* ZrNi3Ge4 in Pm: DFT (PBEsol) volume 14.6 Å³ per atom